Mo (space group Im-3m, no. 229), Br adatom on the (110) surface, unreconstructed vicinal (5 4 -1) surface, steps along [1-11], terrace width 11.5 Å, one Br atom per 8.1 Å of step length
functional: RPBE on rescaled PBEsol geometries
remark: the same calculation in r2SCAN+rVV10 missed its lab check
step-edge binding energy E_b (most favourable terrace site to most favourable step site, positive for attraction to the step): 0.36 eV
change in step line energy upon Br segregation from the terrace to the step edge: -44 meV/Å
log₁₀(θ_step/θ_terrace) for the most favorable step and terrace sites in the dilute Boltzmann limit at 25 °C: 6.1
log₁₀(θ_step/θ_terrace) for the most favorable step and terrace sites in the dilute Boltzmann limit at 200 °C: 3.9
log₁₀(θ_step/θ_terrace) for the most favorable step and terrace sites in the dilute Boltzmann limit at 400 °C: 2.7